Computed values

hexagonal ReC₂ (space group #194) by DFT (PBEsol) => density of states within about 0.2 eV of the Fermi level 0.384 states/eV per atom, Drude plasma energy (mean over directions) 7.160 eV, Drude plasma energy (in the basal plane) 7.120 eV, Drude plasma energy (along c) 7.240 eV, resistivity times mean free path, ρλ (mean over directions) 6.925 10⁻¹⁶ Ω m², resistivity times mean free path, ρλ (in the basal plane) 7.024 10⁻¹⁶ Ω m²
monoclinic Au₂Ni₃In₂ (space group #8) by DFT (PBE) => density of states within about 0.2 eV of the Fermi level 0.600 states/eV per atom
hcp Au (space group #194) by DFT-LDA (remark: doubtful) => density of states within about 0.2 eV of the Fermi level 0.299 states/eV per atom, energy relative to the fcc structure 14.45 meV/atom
tetragonal Ru₂N (space group #136) by rSCAN => density of states within about 0.2 eV of the Fermi level 0.854 states/eV per atom